Calculated properties

compound & symmetry & system & theory & remark & result \\
\hline
YSc$_2$InN$_4$(110) surface & Imma & 4.6 Å thick film & DFT-r2SCAN & - & ionisation energy 3.71 eV \\
TaNiGa(100) surface & I4mm & 11.4 Å thick film & DFT-HSE06 & doubtful: it includes the strain energy of another functional's geometry & surface energy γ 2.58 J/m² \\
TaTiSi$_2$ & - & (11-20) thin film, ≈7-Å-thick layer, film plane {110} in the underlying cubic frame, outermost Si exchanged for Al & vdW-DF-cx & - & average DOS within approximately ±0.2 eV of the Fermi level 0.917 states/eV per atom \\
YSc$_2$ZrSb$_2$ & I4mm & neutral antimony vacancy (next to 4 Sc, 4 Y and 1 Zr), 30-atom supercell & TM & - & average DOS within approximately ±0.4 eV of the Fermi level 1.081 states/eV per atom \\
VPt$_2$Pd$_6$ & Fmmm & nickel at the platinum position, 1 of 6 replaced & DFT-r2SCAN & doubtful & lattice parameter a 3.874 Å; cell parameter along the b axis 11.57 Å; lattice constant c 11.72 Å; average bond length at the dopant site (12 nearest neighbors) 2.709 Å; lattice volume change on a per-atom basis -0.750 % \\
MgTi$_4$S$_8$ & R-3m & selenium at the sulfur position (4-fold site), x_Se = 3.12% & DFT-r2SCAN & - & lattice parameter a 6.855 Å; lattice constant c 18.54 Å; average bond length at the dopant site (4 nearest neighbors) 2.585 Å; lattice volume change on a per-atom basis 0.560 % \\
InGaSe2 & Pmn21 & - & DFT-PBEsol & doubtful: the k-points may have missed a band edge, or a crossing of bands & calculated maximum gap around the Fermi energy 0.772 eV; calculated gap between the highest occupied and lowest unoccupied levels 0.772 eV \\
SrMg$_2$Ag$_9$ & C2/m & - & SG4 & - & average DOS within approximately ±0.4 eV of the Fermi level 0.338 states/eV per atom \\